Calculated properties

Crystal & Symmetry & System & Functional & Remark & Result \\
\hline
PtCu6 & R-3m, no. 166 & - & EAM (force field) & - & bulk modulus B0 138 GPa \\
InAlNSb & P3m1 & +3% shear strain between [11-20] and [1-100] & PBEsol+D3 & doubtful & ⟨vF⟩ 4.163 10⁵ m/s \\
Sc2Ag2Sn & P4/mbm & - & DFT (PBE) & - & average volume per atom 21.0 A^3/atom \\
ordered In0.25Al0.75P & R3m, no. 160 & in the InGa3P4 lattice & DFT (PBE) & - & theoretical smallest direct gap 1.865 eV \\